According to PBEsol, Ti6AlSiC4 (P-6m2, #187) has a ΔH_f of -0.9 eV/atom.
At the PBE+D3 level, Al2NP (R3m, #160) (ε_[1-100] = -1%, uniaxial) shows an atomic volume of 15 Å³ per atom.
At the revTPSS level, Hf2ZrTaO8 (Pmm2, #25) (ε_biax = -1% in the (001) plane) shows a theoretical VBM–CBM gap of 0.0 eV.
At the EAM (force field) level, PtCu6 (R-3m, #166) (ε_biax = -1% in the (0001) plane) shows a ΔE vs. the undeformed cell of 2.017 meV atom⁻¹ and a mean in-plane stress (negative in compression) of -2.765 GPa.
According to optB88-vdW, LaPt5 (P6/mmm, #191) (+1.6% [1-100] uniaxial strain, lateral dimensions fixed) has a ΔE vs. the undeformed cell of 3.954 meV atom⁻¹ and a uniaxial stress (+ tensile, − compressive) of 3.922 GPa.
According to PBEsol, Ba2HfZrO6 (P4/mmm, #123) has a low-frequency dielectric constant of 53.
According to GFN1-xTB (tight binding), ordered Ge0.1Si0.9 (Cm, #8) (pressure: 1.5 GPa) has an atomic volume of 22 Å³ per atom.
At the HSE06@PBE level, YLuTa2O8 (C2, #5) (ε_biax = -1.2% in the (001) plane) shows a theoretical VBM–CBM gap of 6.0 eV.
According to PBEsol, AgPt (P-6m2) (on the lattice of AgAl) has an avg. NN distance r_NN of 2.766 Å and an average of the 12 shortest interatomic distances from the Pt site of 2.842 Å.
According to PBE, 6H-perovskite LiBa3Ru2O9 (remark: not the ground state) has a spin polarization near E_F of 52.19 %.
At the PBEsol level, Ba3ZrPb2O9 (P4/mmm) shows a ΔH_f of -2.3 eV/atom.
According to PET-OMAD-S (machine-learned potential), Ag2Cd (I4/mmm) (+0.75% biaxial strain in the (001) plane) has a min. optical phonon freq. at Γ (imag. as negative) of 124.5 1/cm.